* TiO₂ (anatase, 16 f.u.) with Ti partially replaced by 1 Er and 1 Ta, minimum-energy configuration among those examined, symmetry P1, at zero applied stress, ideal anatase axes ordered a ≤ b: DFT (PBEsol) (remark: not checked against measurements; includes local shifts around the defects) mean polar off-centring of titanium along the a axis 0.011 Å, mean Ti polar displacement along the b axis 0.002 Å, mean Ti polar displacement along the c axis 0.000 Å
* TiO₂:Gd,Ta (rutile, 1 Gd_Ti + 1 Ta_Ti in 16 f.u.), lowest-energy configuration found, relaxed to zero stress, space group Cm, parent rutile axes with a ≤ b: r2SCAN+rVV10 (remark: not checked against measurements; the rutile cell can't hold a distortion that may lower it; functionals disagree on how polar it is; undoped rutile TiO2 comes out much too soft; includes local shifts around the defects) mean polar off-centring of titanium along the a axis 0.005 Å, mean Ti polar displacement along the b axis 0.005 Å, mean Ti polar displacement along the c axis 0.046 Å
* (Nd, Al) co-substituted perovskite SrTiO₃ (3 Nd on Sr sites and 3 Al on Ti sites per 8 formula units), one quasirandom arrangement, vanishing stress tensor, sp. gr. P1, pseudocubic directions labeled so that a ≤ b ≤ c: DFT (LDA) (remark: not checked against measurements; omits the quantum motion that keeps real SrTiO3 non-polar; includes local shifts around the defects) mean polar off-centring of titanium along the a axis 0.000 Å, mean Ti polar displacement along the b axis 0.004 Å, mean Ti polar displacement along the c axis 0.007 Å
* perovskite SrTiO₃:Pb (2 Pb_Sr per 8 f.u.), one quasi-random supercell, stress: none, space group: Pm, pseudocubic axes: a ≤ b ≤ c: DFT (LDA) (remark: not checked against measurements; omits the quantum motion that keeps real SrTiO3 non-polar; includes local shifts around the defects) mean polar off-centring of titanium along the a axis 0.000 Å, mean Ti polar displacement along the b axis 0.054 Å, mean Ti polar displacement along the c axis 0.076 Å
* perovskite CaTiO₃:In,Ta (1 In_Ti + 1 Ta_Ti per 8 f.u.), lowest-energy config. found, stress = 0, SG P1, pseudocubic a ≤ b ≤ c: DFT (PBEsol) (remark: not checked against measurements; includes local shifts around the defects) mean polar off-centring of titanium along the a axis 0.023 Å, mean Ti polar displacement along the b axis 0.046 Å, mean Ti polar displacement along the c axis 0.077 Å
* Sr₅Ti₄O₁₃:Ca (Ruddlesden-Popper structure, 2 Ca in place of Sr per 2 f.u.), lowest arrangement found, stress-free, space group Cc, the ideal Ruddlesden-Popper cell's axes a ≤ b: DFT (PBEsol) (remark: not checked against measurements; includes local shifts around the defects) mean polar off-centring of titanium along the a axis 0.027 Å, mean Ti polar displacement along the b axis 0.027 Å, mean Ti polar displacement along the c axis 0.004 Å